{"formula": "monoclinic (P21/c) Hf0.5Zr0.5O2 with La on 6.25% of the cation sites, Ga on 6.25% of the cation sites and compensating vacancies on 3.12% of the O sites", "case": "stress-free, one quasi-random Hf14Zr14La2Ga2O62 cell", "xc": "r²SCAN+rVV10", "density [g/cm³]": 7.714, "effective polar phonon frequency [cm-1]": 304}
{"formula": "Ti-doped tetragonal ZrO2 (P42/nmc) with 6.25% of the cation sites substituted", "case": "clamped to the polar phase's (001) plane at -2% biaxial strain, in its own lowest orientation, one quasi-random Zr30Ti2O64 cell", "xc": "r²SCAN+rVV10", "density [g/cm³]": 5.995, "effective polar phonon frequency [cm-1]": 232}
{"formula": "solid Ga(hfac)3", "case": "molecular crystal, space group P21/c, 4 formula units per primitive cell, hypothetical packing copied from the Cr analogue", "xc": "rev-vdW-DF2", "density [g/cm³]": 2.128, "lattice constant along the unique axis [Å]": 12.900, "lowest optical phonon wavenumber at Γ [cm-1]": 10}
{"formula": "polar orthorhombic (Pca21) Hf0.5Zr0.5O2 with Lu on 6.25% of the cation sites and compensating vacancies on 1.56% of the O sites", "case": "stress-free, one quasi-random Hf15Zr15Lu2O63 cell", "xc": "r²SCAN+rVV10", "density [g/cm³]": 8.309, "effective polar phonon frequency [cm-1]": 306}
{"formula": "solid Tm(C2H12B2N)3(thf) (C2H12B2N has SMILES [BH3-][N+]([BH3-])(C)C)", "case": "molecular crystal, space group P21/c, 4 formula units per primitive cell", "xc": "rev-vdW-DF2", "density [g/cm³]": 1.427, "lattice constant along the unique axis [Å]": 10.745}
{"formula": "polar Pca2₁ phase of Hf0.5Zr0.5O2 with 6.25 cat.% In and 6.25 cat.% Ta", "case": "stress-free, one quasi-random Hf14Zr14In2Ta2O64 cell", "xc": "r²SCAN+rVV10", "density [g/cm³]": 8.367, "effective polar phonon frequency [cm-1]": 307}
{"formula": "polar o-ZrO2 with 18.8% of the cations replaced by Y and 4.69% of the O sites left vacant as compensation", "case": "stress-free, one quasi-random Zr26Y6O61 cell", "xc": "r²SCAN+rVV10", "remark": "the polar phase is strongly distorted; a more distorted form of the stress-free polar phase is lower", "density [g/cm³]": 5.806, "effective polar phonon frequency [cm-1]": 262}
{"formula": "w-Al0.67Sc0.33N:Ga with Ga at 8.33% of cation sites", "case": "(0001) film at +3% biaxial strain, one quasi-random Al28Sc16Ga4N48 cell", "xc": "r²SCAN+rVV10", "density [g/cm³]": 3.565, "effective polar phonon frequency (perpendicular to c) [cm-1]": 574, "effective polar phonon frequency (along c) [cm-1]": 422}
{"formula": "orthorhombic Pca2_1 HfO2 with La and Ti on 12.5% and 6.25% of the cation sites and compensating V_O on 3.12% of the O sites", "case": "stress-free, one quasi-random Hf26La4Ti2O62 cell", "xc": "r²SCAN+rVV10", "remark": "the polar phase is strongly distorted", "density [g/cm³]": 9.460, "effective polar phonon frequency [cm-1]": 271}
{"formula": "ZrO2 in the monoclinic P21/c phase", "case": "clamped to the polar phase's (101) plane at +3% biaxial strain, in its own lowest orientation", "xc": "r²SCAN+rVV10", "density [g/cm³]": 6.087, "effective polar phonon frequency [cm-1]": 354}
{"formula": "w-AlN:La with La at 33.3% of cation sites", "case": "(0001) film at -1% biaxial strain, one quasi-random Al32La16N48 cell", "xc": "r²SCAN+rVV10", "density [g/cm³]": 4.931, "effective polar phonon frequency (perpendicular to c) [cm-1]": 411, "effective polar phonon frequency (along c) [cm-1]": 391}
{"formula": "t-phase Hf0.5Zr0.5O2 (space group P42/nmc)", "case": "stress-free, one quasi-random Hf16Zr16O64 cell", "xc": "r²SCAN+rVV10", "density [g/cm³]": 8.328, "effective polar phonon frequency [cm-1]": 178}
{"formula": "polar o-Hf0.5Zr0.5O2 with 12.5% of the cations replaced by Y and 3.12% of the O sites left vacant as compensation", "case": "(001) film at 0% biaxial strain, one quasi-random Hf14Zr14Y4O62 cell", "xc": "r²SCAN+rVV10", "density [g/cm³]": 7.772, "effective polar phonon frequency [cm-1]": 288}
{"formula": "m-ZrO2 (space group P21/c) with uncompensated oxygen vacancies at 3.12% of oxygen sites", "case": "clamped to the polar phase's (001) plane at -2% biaxial strain, in its own lowest orientation, Zr32O62 cell", "xc": "r²SCAN+rVV10", "density [g/cm³]": 5.980, "effective polar phonon frequency [cm-1]": 372}
{"formula": "solid W(C2HF2N)(CO)5 (C2HF2N has SMILES [C-]#[N+]C(F)F)", "case": "molecular crystal, space group P-1, 2 formula units per primitive cell, hypothetical packing copied from the Cr analogue", "xc": "rev-vdW-DF2", "density [g/cm³]": 2.691, "lowest optical phonon wavenumber at Γ [cm-1]": 29}
{"formula": "orthorhombic Pca2_1 ZrO2 with Gd and Ga on 3.12% and 3.12% of the cation sites and compensating V_O on 1.56% of the O sites", "case": "stress-free, one quasi-random Zr30GdGaO63 cell", "xc": "r²SCAN+rVV10", "density [g/cm³]": 6.056, "effective polar phonon frequency [cm-1]": 288}
{"formula": "(Gd, Ta)-codoped t-ZrO2 (P42/nmc) with dopants on 6.25% and 6.25% of cation sites, respectively", "case": "stress-free, one quasi-random Zr28Gd2Ta2O64 cell", "xc": "r²SCAN+rVV10", "density [g/cm³]": 6.512, "effective polar phonon frequency [cm-1]": 212}
{"formula": "solid Ni(S2CNEt2)2", "case": "molecular crystal, space group P21/c, 2 formula units per primitive cell", "xc": "rev-vdW-DF2", "density [g/cm³]": 1.517, "lattice constant along the unique axis [Å]": 11.352, "lowest optical phonon wavenumber at Γ [cm-1]": 36}
{"formula": "niobium disilicide", "sg": "P6_222, No. 180", "case": "O atoms randomly occupying interstitial sites, 5.8 per 100 lattice sites", "xc": "DFT-PBEsol", "density [g/cm³]": 5.63, "volume change from the perfect crystal with as many sites (uncertain by 0.5 points or more) [%]": 3.4}
{"formula": "tetragonal (P42/nmc) ZrO2 with Ce on 6.25% of the cation sites", "case": "clamped to the polar phase's (111) plane at 0% biaxial strain, in its own lowest orientation, one quasi-random Zr30Ce2O64 cell", "xc": "r²SCAN+rVV10", "density [g/cm³]": 6.154, "effective polar phonon frequency [cm-1]": 211}
{"formula": "ruthenium monosilicide", "sg": "Pm-3m, No. 221", "case": "Si lattice sites left vacant at random, 11.8 per 100 lattice sites, or 24% of the Si sites", "xc": "DFT-PBEsol", "density [g/cm³]": 8.71, "volume change from the perfect crystal with as many sites (uncertain by 0.5 points or more) [%]": -5.6}
{"formula": "HfO2 in the monoclinic P21/c phase", "case": "clamped to the polar phase's (001) plane at 0% biaxial strain, in its own lowest orientation", "xc": "r²SCAN+rVV10", "density [g/cm³]": 10.277, "effective polar phonon frequency [cm-1]": 347}
{"formula": "structurally amorphous W54Si36N10", "case": "melt-quenched", "xc": "DFT-PBEsol", "remark": "a learned potential made the glass", "density [g/cm³]": 13.1}
{"formula": "tetragonal (P42/nmc) HfO2 with Gd on 12.5% of the cation sites, Ge on 6.25% of the cation sites and compensating vacancies on 3.12% of the O sites", "case": "stress-free, one quasi-random Hf26Gd4Ge2O62 cell", "xc": "r²SCAN+rVV10", "remark": "the tetragonal cell is distorted, and is tetragonal only on average", "density [g/cm³]": 9.943, "effective polar phonon frequency [cm-1]": 232}